Simulation summary

Crystal & Space group & Functional & Remark & Formation energy per atom [eV atom⁻¹] \\
\hline
monoclinic Y$_6$P$_2$SbAs$_3$ & Cm, no. 8 & PBEsol+SOC & doubtful: it includes the strain energy of another functional's geometry & -1.53 \\